First-principles data

Compound, Space group, Theory, Result
rhombohedral CsRb₂Au₃Sb₂, R-3m, r²SCAN+rVV10, rms thermal displacement of Cs atoms parallel to c at 298 K 0.201 Å; square root of the mean-square displacement (MSD) of Cs along an axis normal to c at 298 K 0.168 Å; rms thermal displacement of Rb atoms parallel to c at 298 K 0.144 Å; square root of the mean-square displacement (MSD) of Rb along an axis normal to c at 298 K 0.165 Å; rms thermal displacement of Au atoms parallel to c at 298 K 0.170 Å; square root of the mean-square displacement (MSD) of Au along an axis normal to c at 298 K 0.191 Å
tetragonal La₂NHTe, I-4m2, DFT (r2SCAN), rms thermal displacement of La atoms parallel to c at 298 K 0.081 Å; square root of the mean-square displacement (MSD) of La along an axis normal to c at 298 K 0.080 Å; rms thermal displacement of N atoms parallel to c at 298 K 0.091 Å; square root of the mean-square displacement (MSD) of N along an axis normal to c at 298 K 0.087 Å; rms thermal displacement of H atoms parallel to c at 298 K 0.160 Å; square root of the mean-square displacement (MSD) of H along an axis normal to c at 298 K 0.142 Å
manganese titanate-II, -, r²SCAN+U, rms thermal displacement of Mn atoms parallel to c at 298 K 0.084 Å; square root of the mean-square displacement (MSD) of Mn along an axis normal to c at 298 K 0.075 Å; rms thermal displacement of Ti atoms parallel to c at 298 K 0.061 Å; square root of the mean-square displacement (MSD) of Ti along an axis normal to c at 298 K 0.063 Å; rms thermal displacement of O atoms parallel to c at 298 K 0.080 Å; square root of the mean-square displacement (MSD) of O along an axis normal to c at 298 K 0.074 Å
fergusonite lutetium niobate, -, DFT (r2SCAN), "Lu rms displacement from equilibrium along a, ⟨u_a²⟩^(1/2), at 298 K 0.066 Å; RMS atomic displacement (Lu, b axis, 298 K) 0.065 Å; rms thermal displacement of Lu atoms parallel to c at 298 K 0.067 Å; Nb rms displacement from equilibrium along a, ⟨u_a²⟩^(1/2), at 298 K 0.061 Å; RMS atomic displacement (Nb, b axis, 298 K) 0.068 Å; rms thermal displacement of Nb atoms parallel to c at 298 K 0.058 Å"
orthorhombic HgCd₂Te₃, Cmc2₁, r²SCAN+rVV10, "Te rms displacement from equilibrium along a, ⟨u_a²⟩^(1/2), at 298 K 0.144 Å; RMS atomic displacement (Te, b axis, 298 K) 0.145 Å; rms thermal displacement of Te atoms parallel to c at 298 K 0.149 Å"
monoclinic Ba₄SeS₃, P2/m, r²SCAN+rVV10, "Ba rms displacement from equilibrium along a, ⟨u_a²⟩^(1/2), at 298 K 0.101 Å; RMS atomic displacement (Ba, b axis, 298 K) 0.100 Å; rms thermal displacement of Ba atoms parallel to c at 298 K 0.099 Å; Se rms displacement from equilibrium along a, ⟨u_a²⟩^(1/2), at 298 K 0.110 Å; RMS atomic displacement (Se, b axis, 298 K) 0.112 Å; rms thermal displacement of Se atoms parallel to c at 298 K 0.094 Å"
monoclinic ScWN₃, P2₁/m, DFT (r2SCAN), "N rms displacement from equilibrium along a, ⟨u_a²⟩^(1/2), at 298 K 0.080 Å; RMS atomic displacement (N, b axis, 298 K) 0.073 Å; rms thermal displacement of N atoms parallel to c at 298 K 0.087 Å"
monoclinic Fe₃Ga₄, C2/m, DFT (r2SCAN), "Fe rms displacement from equilibrium along a, ⟨u_a²⟩^(1/2), at 298 K 0.073 Å; RMS atomic displacement (Fe, b axis, 298 K) 0.072 Å; rms thermal displacement of Fe atoms parallel to c at 298 K 0.072 Å; Ga rms displacement from equilibrium along a, ⟨u_a²⟩^(1/2), at 298 K 0.090 Å; RMS atomic displacement (Ga, b axis, 298 K) 0.093 Å; rms thermal displacement of Ga atoms parallel to c at 298 K 0.093 Å"
monoclinic Na₃Fe(PO₄)₂, C2/c, r²SCAN+U, "Na rms displacement from equilibrium along a, ⟨u_a²⟩^(1/2), at 298 K 0.165 Å; RMS atomic displacement (Na, b axis, 298 K) 0.105 Å; rms thermal displacement of Na atoms parallel to c at 298 K 0.135 Å; Fe rms displacement from equilibrium along a, ⟨u_a²⟩^(1/2), at 298 K 0.070 Å; RMS atomic displacement (Fe, b axis, 298 K) 0.075 Å; rms thermal displacement of Fe atoms parallel to c at 298 K 0.081 Å"
SrSi7N10, Pc, DFT (r2SCAN), "N rms displacement from equilibrium along a, ⟨u_a²⟩^(1/2), at 298 K 0.070 Å; RMS atomic displacement (N, b axis, 298 K) 0.069 Å; rms thermal displacement of N atoms parallel to c at 298 K 0.069 Å"
monoclinic SrMg₃TiN₄, Cm, DFT (r2SCAN), "Sr rms displacement from equilibrium along a, ⟨u_a²⟩^(1/2), at 298 K 0.085 Å; RMS atomic displacement (Sr, b axis, 298 K) 0.090 Å; rms thermal displacement of Sr atoms parallel to c at 298 K 0.081 Å; Mg rms displacement from equilibrium along a, ⟨u_a²⟩^(1/2), at 298 K 0.073 Å; RMS atomic displacement (Mg, b axis, 298 K) 0.071 Å; rms thermal displacement of Mg atoms parallel to c at 298 K 0.073 Å"
rhombohedral Ba₃LaYS₆, R-3c, r²SCAN+rVV10, rms thermal displacement of Ba atoms parallel to c at 298 K 0.102 Å; square root of the mean-square displacement (MSD) of Ba along an axis normal to c at 298 K 0.098 Å; rms thermal displacement of La atoms parallel to c at 298 K 0.074 Å; square root of the mean-square displacement (MSD) of La along an axis normal to c at 298 K 0.096 Å; rms thermal displacement of Y atoms parallel to c at 298 K 0.075 Å; square root of the mean-square displacement (MSD) of Y along an axis normal to c at 298 K 0.088 Å
triclinic Co₂GeO₃, P-1, r²SCAN+U, "Co rms displacement from equilibrium along a, ⟨u_a²⟩^(1/2), at 298 K 0.093 Å; RMS atomic displacement (Co, b axis, 298 K) 0.098 Å; rms thermal displacement of Co atoms parallel to c at 298 K 0.081 Å; Ge rms displacement from equilibrium along a, ⟨u_a²⟩^(1/2), at 298 K 0.077 Å; RMS atomic displacement (Ge, b axis, 298 K) 0.095 Å; rms thermal displacement of Ge atoms parallel to c at 298 K 0.084 Å"
parawollastonite (CaSiO3), P21/c, DFT (r2SCAN), "Ca rms displacement from equilibrium along a, ⟨u_a²⟩^(1/2), at 298 K 0.081 Å; RMS atomic displacement (Ca, b axis, 298 K) 0.077 Å; rms thermal displacement of Ca atoms parallel to c at 298 K 0.083 Å; Si rms displacement from equilibrium along a, ⟨u_a²⟩^(1/2), at 298 K 0.070 Å; RMS atomic displacement (Si, b axis, 298 K) 0.064 Å; rms thermal displacement of Si atoms parallel to c at 298 K 0.069 Å"
Li2CeBr6, P-31m, r²SCAN+rVV10, rms thermal displacement of Li atoms parallel to c at 298 K 0.236 Å; square root of the mean-square displacement (MSD) of Li along an axis normal to c at 298 K 0.183 Å; rms thermal displacement of Ce atoms parallel to c at 298 K 0.155 Å; square root of the mean-square displacement (MSD) of Ce along an axis normal to c at 298 K 0.121 Å; rms thermal displacement of Br atoms parallel to c at 298 K 0.157 Å; square root of the mean-square displacement (MSD) of Br along an axis normal to c at 298 K 0.154 Å
rhombohedral Sr₃SmRhO₆, R-3c, DFT (r2SCAN), rms thermal displacement of Sr atoms parallel to c at 298 K 0.075 Å; square root of the mean-square displacement (MSD) of Sr along an axis normal to c at 298 K 0.076 Å; rms thermal displacement of Sm atoms parallel to c at 298 K 0.057 Å; square root of the mean-square displacement (MSD) of Sm along an axis normal to c at 298 K 0.067 Å; rms thermal displacement of Rh atoms parallel to c at 298 K 0.052 Å; square root of the mean-square displacement (MSD) of Rh along an axis normal to c at 298 K 0.058 Å
monoclinic Ba₂ZnSi₂S₇, C2/c, r²SCAN+rVV10, "Si rms displacement from equilibrium along a, ⟨u_a²⟩^(1/2), at 298 K 0.097 Å; RMS atomic displacement (Si, b axis, 298 K) 0.095 Å; rms thermal displacement of Si atoms parallel to c at 298 K 0.092 Å; S rms displacement from equilibrium along a, ⟨u_a²⟩^(1/2), at 298 K 0.115 Å; RMS atomic displacement (S, b axis, 298 K) 0.105 Å; rms thermal displacement of S atoms parallel to c at 298 K 0.110 Å"
orthorhombic La₄Ga₆O₁₅, Ima2, DFT (r2SCAN), "O rms displacement from equilibrium along a, ⟨u_a²⟩^(1/2), at 298 K 0.104 Å; RMS atomic displacement (O, b axis, 298 K) 0.100 Å; rms thermal displacement of O atoms parallel to c at 298 K 0.089 Å"
orthorhombic LaRhSi₂, Cmcm, DFT (r2SCAN), "La rms displacement from equilibrium along a, ⟨u_a²⟩^(1/2), at 298 K 0.076 Å; RMS atomic displacement (La, b axis, 298 K) 0.074 Å; rms thermal displacement of La atoms parallel to c at 298 K 0.076 Å; Rh rms displacement from equilibrium along a, ⟨u_a²⟩^(1/2), at 298 K 0.086 Å; RMS atomic displacement (Rh, b axis, 298 K) 0.079 Å; rms thermal displacement of Rh atoms parallel to c at 298 K 0.083 Å"
orthorhombic Nb₇B₆C₃, Cmmm, DFT (r2SCAN), "C rms displacement from equilibrium along a, ⟨u_a²⟩^(1/2), at 298 K 0.059 Å; RMS atomic displacement (C, b axis, 298 K) 0.057 Å; rms thermal displacement of C atoms parallel to c at 298 K 0.060 Å"
trigonal AgInP₂Se₆, P-31c, r²SCAN+rVV10, rms thermal displacement of Ag atoms parallel to c at 298 K 0.279 Å; square root of the mean-square displacement (MSD) of Ag along an axis normal to c at 298 K 0.179 Å; rms thermal displacement of In atoms parallel to c at 298 K 0.157 Å; square root of the mean-square displacement (MSD) of In along an axis normal to c at 298 K 0.112 Å; rms thermal displacement of P atoms parallel to c at 298 K 0.126 Å; square root of the mean-square displacement (MSD) of P along an axis normal to c at 298 K 0.096 Å
monoclinic Ba₂GeAs₂, P2₁/c, r²SCAN+rVV10, "As rms displacement from equilibrium along a, ⟨u_a²⟩^(1/2), at 298 K 0.104 Å; RMS atomic displacement (As, b axis, 298 K) 0.114 Å; rms thermal displacement of As atoms parallel to c at 298 K 0.100 Å"
monoclinic BaP₂O₆ (barium metaphosphate), P2₁/c, DFT (r2SCAN), "O rms displacement from equilibrium along a, ⟨u_a²⟩^(1/2), at 298 K 0.122 Å; RMS atomic displacement (O, b axis, 298 K) 0.108 Å; rms thermal displacement of O atoms parallel to c at 298 K 0.123 Å"
orthorhombic Rb₂AgCl₃, Pnma, r²SCAN+rVV10, "Rb rms displacement from equilibrium along a, ⟨u_a²⟩^(1/2), at 298 K 0.158 Å; RMS atomic displacement (Rb, b axis, 298 K) 0.152 Å; rms thermal displacement of Rb atoms parallel to c at 298 K 0.159 Å; Ag rms displacement from equilibrium along a, ⟨u_a²⟩^(1/2), at 298 K 0.174 Å; RMS atomic displacement (Ag, b axis, 298 K) 0.178 Å; rms thermal displacement of Ag atoms parallel to c at 298 K 0.184 Å"